Within LC-ωPBE-D3(BJ)/SMD//B3LYP-D4, the aqueous cleavage of the Si-N bond of SiCl(OH)2-NHSiH3 (a cluster model of nitride with leftover Cl) by water (helped by H3PO4) (plus 3 explicit H2O, etchant conc. 1 M, proceeding associatively) (remark: this method missed its lab check) is found to have a relative Gibbs energy of the pre-reactive complex (25 °C, separated reactants as zero) of 14.0 kJ mol⁻¹, a ΔG of TS1 for Si-O bond formation at 25 °C with respect to the separate reactants of 47.7 kJ mol⁻¹, a free energy of intermediate 1 (adduct) at 25 °C with respect to the separated reactants of 37.8 kJ mol⁻¹, a free energy of the second transition state (2 hydrogen transfers) with respect to the isolated reactants at 25 °C of 41.0 kJ mol⁻¹, a second-intermediate free energy referenced to the free reactants (adduct, 25 °C) of -3.8 kJ mol⁻¹ and a Gibbs free energy of TS3 (Si-N bond cleavage) relative to the separated reactants at 25 °C of 19.1 kJ mol⁻¹.